[r2SCAN+rVV10] AgCuBaSb2 (P4/nmm): EFG V_zz (Ba) = 2.99 ×10²¹ V/m², asymmetry parameter η of the Ba EFG tensor = 0.00, magnitude of C_Q(Ba) = 17.1 MHz, max. NQR freq. (Ba) = 8.54 MHz, EFG V_zz (Cu) = -1.92 ×10²¹ V/m², asymmetry parameter η of the Cu EFG tensor = 0.00
[r2SCAN] Ta2CeSr2N6 (I4/mmm): EFG V_zz (Sr) = -0.59 ×10²¹ V/m², asymmetry parameter η of the Sr EFG tensor = 0.00, magnitude of C_Q(Sr) = 4.32 MHz, max. NQR freq. (Sr) = 0.720 MHz, EFG V_zz (Ce) = -0.88 ×10²¹ V/m², asymmetry parameter η of the Ce EFG tensor = 0.00